Simulation summary

| Crystal | Method | Remark | Substitutional formation energy E_form (Nb supplied by solid niobium, Si removed to solid silicon) [eV] | E_seg (vs. equivalent site 4.5 Å deep, negative when this site is preferred) [eV] |
|---|---|---|---|---|
| Nb substituted for a single top-layer Si atom at the Mo/Si-terminated (110) face of the tetragonal phase of MoSi2 | BEEF-vdW on rescaled rev-vdW-DF2 geometries | the same calculation in rev-vdW-DF2 missed its lab check on pure metals | 0.30 | -2.01 |